Calculated properties

DFT-PBEsol gives the band of the Mo-F stretch of F bonded to Mo (2 modes per cell) at the reacting site after the step N-MoF5* + N2H4 → N-MoF4(NHNH2)* + HF (earlier: MoF6 binds at N-H and loses F as HF; one surface proton had also moved) on β-Si3N4(0001) (NH2: 6.0 nm⁻², NH: 6.0 nm⁻²) (lateral cell size 1.5 nm²) (remark: the product may have lower forms) a ⟨d⟩ of the stretching bonds of 1.944 Å.
DD-RSH-CAM predicts that Mg at an interstitial site (Mg_i) in tetragonal lead titanium oxide (remark: a lower state may be missing; this method missed its lab check on levels) has a zero-phonon line (ZPL) for hole capture at q = +1 of 2.69 eV, a lattice relaxation energy for hole capture by the +1 charge state of 1.12 eV, an average phonon energy for hole capture in charge state +1 of 81 meV, a lower bound on the Huang–Rhys factor S for hole capture in charge state +1 of 13.9, a classical barrier for nonradiative hole capture in charge state +1 of 0.55 eV and a PL band maximum ħω_max for radiative capture of a VBM hole in charge state +1 of 1.57 eV.
ωB97M-V//ωB97X-D3(BJ) predicts that the production of SH⁻ plus As(SH)2 by dissociative attachment of a free electron to vapor-phase As(SH)3 (remark: not checked against measurements) has a thermochemical threshold at 0 K of 0.17 eV.
PBEsol ΔSCF on r2SCAN+rVV10 geometries predicts that a surface Ti atom (bonded to 5 N, and to Cl of the adsorbate; 0.1 Å above the adsorbate-free surface's top heavy atom; one of 2 alike) beside the adsorbed product of the step MoO2Cl* → MoO2* + Cl* (earlier: MoO2Cl2 dissociates at its bond to Cl) on clean TiN(100) slab (coverage 0.86 × 10¹⁴ cm⁻²) (remark: its lab check passed, but had no case like this; its calibration, in a metal, may not carry over; the product may have lower forms) has a Ti 2p3/2 binding energy (referenced to the Fermi level, calibrated to one measured line) of 455.28 eV.
DFT-r2SCAN predicts that an O atom (bonded to 4 In; 4.00 Å from the defect) at interstitial H (charge -1; as a hydroxyl; nearest metals Zn at 2.4 Å, In at 2.7 Å, In at 2.8 Å, Ga at 2.9 Å and In at 3.1 Å) in amorphous In-Ga-Zn oxide (In:Ga:Zn = 2:2:1) (remark: not checked against measurements; a learned potential made the glass; metals trap two of the electrons, and in HSE06 such forms are almost never as stable as charge +1; without the cell's charged background, about 0.2 eV higher per unit of positive charge; with the core hole its sign may differ) has an O 1s binding energy shift without final-state effects, relative to the O average in the defect-free film of 0.22 eV and an initial-state ΔBE(O 1s) vs. the same atom without the defect of -0.07 eV.
DLPNO-CCSD(T)/CBS//B3LYP-D4 plus ωB97M-V/SMD solvation gives aqueous Si-N acid hydrolysis of Si(NH2)3-NHSiH3 (SiN cluster model) with H3O⁺ (3 extra explicit H2O, [etchant] = 1 M, associative pathway) (remark: this method missed its lab check; in ωB97M-V/SMD it lies below a neighboring minimum, so is no barrier from that side) a G(TS5) − G(separated reactants) for H transfer at 25 °C of -50.2 kJ mol⁻¹.
RPBE on rescaled rev-vdW-DF2 geometries gives substitutional In at a lattice site 4.0 Å below the stepped Mo(321) surface (remark: the same calculation in rev-vdW-DF2 missed its lab check on pure metals) a reaction energy of In-for-Mo substitution by InH3 gas, with 3/2 H2(g) and solid Mo as by-products of -0.58 eV.
r2SCAN+rVV10 on r2SCAN geometries gives an extra Sn atom in organosilicate glass (SiCOH) with CH2 as a quarter of its bridges (charge 0, mean over cells' lowest sites) (remark: not checked against measurements; the glass is a bond-switching model) an E_sol (ref. bulk Sn) of 1.81 eV and a dissolution energy with respect to a free Sn atom of -1.58 eV.
rev-vdW-DF2 gives one Nb atom on free-standing monolayer 1H-TaS2 with one S vacancy in the upper face (remark: not checked against measurements; from below, a trap on the path costs more to leave) an Ea for penetration of the sheet from above, from the landing site of 2.16 eV and a penetration barrier from below, relative to the landing site of 2.04 eV.
r2SCAN + T-matrix and Boltzmann transport predicts that Cl on the O site (ClO) in α-aluminium oxide (defect charge +1, conc. 1E20 cm-3, w/o free-carrier scattering, directional avg.) (remark: this method missed its lab check on dopants that give free carriers; the defect's scattering is probably a little low) has a κL (300 K, boundary MFP 20 nm) of 11.5 W m⁻¹ K⁻¹, a κL (300 K, boundary MFP 100 nm) of 19.0 W m⁻¹ K⁻¹ and a κL (300 K, boundary MFP 1000 nm) of 28.3 W m⁻¹ K⁻¹.
DFT-r2SCAN gives a Ga atom (bonded to 4 O; 3.77 Å from the defect) at an O vacancy holding one H (charge -1; as H on metal; the missing O was bonded to 1 In, 1 Ga and 1 Zn; nearest metals Zn at 1.6 Å, Ga at 2.1 Å, In at 2.7 Å, In at 3.6 Å and In at 3.7 Å) in InGaZnO4 (amorphous, low density, 5.24 g/cm³) (remark: not checked against measurements; a learned potential made the glass; metals trap two of the electrons, and in HSE06 such forms are almost never as stable as charge +1; includes a lasting rearrangement of the glass; without the cell's charged background, about 0.2 eV higher per unit of positive charge; with the core hole its sign may differ) a Ga 1s binding energy shift without final-state effects, relative to the Ga average in the defect-free film of 0.04 eV and an initial-state ΔBE(Ga 1s) vs. the same atom without the defect of -0.05 eV.
scalar-relativistic MP2 gives an isolated neutral Y–Rh atom pair (lowest potential curve found, separated-atom asymptote set to zero) (remark: not checked against measurements; far from CCSD(T), as second order isn't enough) an E_int at R = 1.8 Å of -5.018 eV and an E_int at R = 2 Å of -6.670 eV.
rev-vdW-DF2 with HSE06 band edges predicts that Te on the S site (TeS) in 2H-molybdenum(IV) sulfide (atoms exchanged with reservoirs of the pure elements) (remark: not converged with the cell's size; not checked against measurements) has a formation energy with the Fermi level at midgap of 1.19 eV and a favored charge state for the Fermi level at the gap center of 0.00 e.
DFT-r2SCAN gives a Ga atom (bonded to 5 O; 3.02 Å from the defect) at interstitial H (charge +1; as a hydroxyl; nearest metals In at 2.5 Å, Ga at 2.7 Å, In at 2.7 Å, In at 2.9 Å and Ga at 2.9 Å) in amorphous In-Ga-Zn oxide (In:Ga:Zn = 2:1:2) (remark: such values missed their lab check; a learned potential made the glass) a ⁷¹Ga quadrupole coupling constant (C_Q) of -16.0 MHz and a ηQ of 0.39.
transition-state theory on ωB97M-V//r2SCAN+rVV10 predicts that the reaction O-H* + HfCp(NMe2)3 → O-Hf(C5H5)(NMe2)2* + HNMe2 (HfCp(NMe2)3 = (cyclopentadienyl)tris(dimethylamido)hafnium) at a full inhibitor layer of methanesulfonic acid (bound by MeSO3H + OH* → CH3SO3* + H2O; 4.2 per nm²), less one molecule per cell, on a-HfO2 with a surface OH coverage of 6.7 per nm² (cell footprint 1.19 nm², gas pressure set to 10 Pa) (remark: not checked against measurements; a spectator ligand has slipped on or left its metal; an unconfirmed saddle; one patch of a glass that a learned potential made; the reference layer relaxed to a lower form; with estimated vibrations) has an Ea(from adsorbed state, 250 °C) in the Arrhenius rate law of 1.56 eV, a log10[k(250 °C)/s⁻¹] for the adsorbed precursor state reacting of -7.0 and a log10 γ (γ = reaction probability per collision) at 250 °C of -18.9.
DLPNO-CCSD(T)/CBS//B3LYP-D4 plus ωB97M-V/SMD solvation gives Si(OH)2F–CH3 + F⁻(aq) (Si–C cleavage, low-k OSG cluster model) (3 extra explicit H2O, [etchant] = 1 M, associative pathway) (remark: this method missed its lab check; the change with temperature is unreliable) a lg(k/s⁻¹) per bond from Eyring theory at 80 °C and c(etchant) = 1 mol/L of -15.1.
transition-state theory with Eckart tunneling on PW6B95-D3(BJ)//ωB97X-D3(BJ) gives the gas-phase oxidative addition RhCp + NH3 → RhH(NH2)Cp (remark: the same calculation in ωB97M-V missed its lab check on rates; needs a change of spin, so may be far slower; may be far slower at low pressure) a log10 of the triplet-channel high-pressure limiting rate coefficient in cm³ molecule⁻¹ s⁻¹ at 100 °C of -15.5, a log10 of the triplet-channel high-pressure limiting rate coefficient in cm³ molecule⁻¹ s⁻¹ at 200 °C of -14.9, a log10 of the triplet-channel high-pressure limiting rate coefficient in cm³ molecule⁻¹ s⁻¹ at 300 °C of -14.4 and a log10 of the triplet-channel high-pressure limiting rate coefficient in cm³ molecule⁻¹ s⁻¹ at 400 °C of -14.1.
optB88-vdW//r2SCAN+rVV10 gives the reaction [C4H9S]* + HfCp(NMe2)3 → NMe2* + [C4H9S]Hf(C5H5)(NMe2)2 (HfCp(NMe2)3 = (cyclopentadienyl)tris(dimethylamido)hafnium) at a full inhibitor layer of butanethiol (bound by BuSH → C4H9S* + ½ H2; 6.1 per nm²) on bare Cu(111) slab (lateral cell area: 1.48 nm²) (remark: not checked against measurements; a structure isn't fully relaxed; a surface atom is drawn up, over an unknown barrier; an inhibitor lifts off the surface, over an unknown barrier; from a constrained structure, not a true saddle) a TS energy relative to separated reactants of 2.35 eV and an activation energy Ea referenced to the adsorbed state of 3.07 eV.
PBEsol ΔSCF on r2SCAN+rVV10 geometries predicts that a C atom (in C2F3O2; bonded to 2 O and C) of the adsorbed product of the step OH* + CF3COOH → O2CCF3* + H2O on α-cristobalite SiO2(101) with 4.9 single silanols per nm² (coverage 0.61 per nm²) (remark: not checked against measurements; the product may have lower forms; less sure, as electrons probably drifted into a level that the hole pulls down) has a C 1s core-level shift with respect to C bound to 2 O and another C in gaseous CF3COOH of -0.85 eV.
DFT-HSE06 gives Si-doped tetragonal Hf0.5Zr0.5O2 (P42/nmc) with 3.12% of the cation sites substituted (0 GPa, Zr16Hf15SiO64 quasirandom supercell, single configuration) (remark: the same calculation in r2SCAN+rVV10 missed its lab check; the tetragonal cell is distorted, and is tetragonal only on average; functionals disagree widely) a ⟨ε^S⟩, static relative permittivity of 30.3, a lowest principal static dielectric constant at constant strain of 18.6, an ε2^S (static, ε1^S ≤ ε2^S ≤ ε3^S, principal values) of 33.4 and a largest principal static dielectric constant at fixed strain of 38.8.
DFT-r2SCAN gives an O atom (bonded to 2 In and 2 Ga; to 2 In and 1 Ga without the defect; 2.58 Å from the defect) at interstitial H (charge -1; as H on metal; nearest metals In at 1.9 Å, In at 2.0 Å, Ga at 2.6 Å, In at 2.9 Å and Ga at 3.4 Å) in amorphous In-Ga-O with In:Ga = 1:1 (remark: not checked against measurements; a learned potential made the glass; usually not the lowest form at this charge; includes a lasting rearrangement of the glass; without the cell's charged background, about 0.2 eV higher per unit of positive charge; with the core hole its sign may differ) an O 1s binding energy shift without final-state effects, relative to the O average in the defect-free film of 0.47 eV and an initial-state ΔBE(O 1s) vs. the same atom without the defect of 0.33 eV.
r2SCAN + a Boltzmann size-effect model gives hexagonal tungsten carbide (space group P-6m2) ((0001) surface orientation, in-plane transport direction orthogonal to [11-20], no grain boundaries, purely diffuse surface scattering) (remark: not checked against measurements; its bulk resistivity comes from a calculation that missed its lab check) a ρ(295 K) of a square wire, w = h = 5 nm of 55.8 μΩ·cm, a ρ(295 K) of a square wire, w = h = 10 nm of 34.9 μΩ·cm and a ρ(295 K) of a square wire, w = h = 20 nm of 23.8 μΩ·cm.
RPBE on rescaled rev-vdW-DF2 geometries predicts that subsurface interstitial B under the Ru/Si-terminated CsCl-type RuSi(110) surface (B in its lowest-energy position at 2.15–4.3 Å depth, 1.4 atoms nm⁻²) (remark: the same calculation in rev-vdW-DF2 missed its lab check on pure metals) has an energy change on absorbing one boron atom from BH3 gas, leaving 3/2 H2 in the gas phase (negative if energy is released) of 0.88 eV and an energy referenced to boron adsorbed on the surface of 0.74 eV.
transition-state theory on r2SCAN+rVV10 (no better than guessing on published processes) predicts that the initial uptake of MoOCl4 with no inhibitor on Mo(110) (clean) vs. a-SiO2 (4.1 OH nm⁻²) (P_prec = 10 Pa) (remark: this method missed its lab check on sticking probabilities; first steps on ideal surfaces, not a film's selectivity; one patch of a glass that a learned potential made; the slab has a lower form; this approach missed its lab check on selectivity; uptake on Mo(110) may be too high) has a log10 of the uptake selectivity for Mo(110) over SiO2 (ratio of rates) at 250 °C of 1.2, a log10 of the uptake selectivity for Mo(110) over SiO2 (ratio of rates) at 400 °C of 1.8 and a log10 of the uptake selectivity for Mo(110) over SiO2 (ratio of rates) at 550 °C of 2.3.
optB88-vdW//rev-vdW-DF2 predicts that the reaction Zr(MeCp)* → Zr(cyclo[C(CH2)CHCHCHCH])* + H* on Si-terminated ZrSi2(021) (axes c < a < b) (remark: this method puts whole depositions too far uphill) has a reaction energy relative to isolated adsorbed species, without coadsorbate interactions of -0.06 eV.
LDA on r2SCAN+rVV10 geometries gives Ce in place of Hf at the 180° domain wall on (100) in polar orthorhombic (Pca21) Hf0.5Zr0.5O2 (with the tetragonal pattern reversed and the polar layers in register, cations ordered in planes that alternate along c, charge 0, defect at (0, 0, 0) of the non-polar parent's cell, one defect per 51 Å² of wall, wall moving with oxygen crossing the cation plane) (remark: not checked against measurements) a clean-wall barrier for an equal wall area of 0.138 eV.
DFT-PBEsol predicts that N at an interstitial site (N_i) in iridium (at the global minimum of its migration energy profile) (remark: this method missed its lab check) has an isotropic elastic dipole (positive for lattice expansion) of 24.7 eV.
LAK gives KRh2P2 (space group I4/mmm) (geometry optimized at the r²SCAN level) an average Fermi velocity of 6.12 ×10⁵ m/s.
RPBE//r2SCAN+rVV10 predicts that the etch step (*Ge)2GeF2 + H2O(g) → (*Ge)GeF2(OH) + *GeH (H2O breaking the Ge-Ge back bond; once the site has reacted with 1 HF) on Ge(100)-(2×1), with one H on each dimer atom (1.28 nm² cell) (remark: r2SCAN+rVV10 missed its lab check on barriers) has a forward barrier from the adsorbed state of 1.50 eV, a barrier height relative to the separated reactants of 1.54 eV, a reverse activation energy of 0.88 eV and an effective activation energy Ea,eff (greatest rise from any state to any later state) of 1.54 eV.
DFT-PBEsol gives non-polar orthorhombic (Pbcn) ZrO2 with Sn on 25% of the cation sites (stress-free, one quasi-random Zr24Sn8O64 cell) (remark: not checked against measurements) an energy relative to the polar orthorhombic Pca2_1 phase of 14.6 meV per formula unit.
ωB97M-V//r2SCAN+rVV10 gives the etch step (*Si)SiF3 + HCl(g) → *SiH + SiClF3(g) (HCl breaking the last Si-Si back bond; once the site has reacted with 2 HF) on Si(111):H with one H per top Si (lateral cell area of 1.15 nm²) (remark: r2SCAN+rVV10 missed its lab check on barriers; a higher saddle may lie on the way; other bonds change too) an activation energy Ea, referenced to the adsorbed state of 1.94 eV, a TS energy relative to separated reactants of 1.74 eV and an energy barrier of the back reaction from the adsorbed products of 2.43 eV.
DFT-r2SCAN gives N migration by the interstitial mechanism in IrSi (space group Pnma) (at the highest saddle for diffusion in three dimensions, N next to 1 Si and 1 Ir, host Si displaced off the lattice sites) a lower N vibrational frequency ħω normal to the jump path in a rigid host lattice of 31 meV and an energy ħω of the higher of the two N modes transverse to the diffusion path (frozen lattice) of 126 meV.